Computed values

Crystal & Functional & Remark & Hopping rate per path in the second easiest direction at 25 °C [s⁻¹] & Hopping rate per path in the second easiest direction at 100 °C [s⁻¹] & Hopping rate per path in the second easiest direction at 250 °C [s⁻¹] & Hopping rate per path in the second easiest direction at 400 °C [s⁻¹] \\
\hline
individual Ta atom on the (211) surface of W & transition-state theory on PBEsol & the same calculation in r2SCAN+rVV10 missed its lab check on barriers & 1.1e-43 & 1.5e-32 & 7.2e-20 & 7.7e-13 \\
one Mn atom adsorbed on the Cu(110) slab with an applied equibiaxial tensile strain of 3% & transition-state theory on RPBE with r2SCAN+rVV10's prefactor & not checked against measurements; the adatom is metastable, as it's lower once it enters or rearranges the surface & 3.2e-05 & 0.083 & 650 & 93000 \\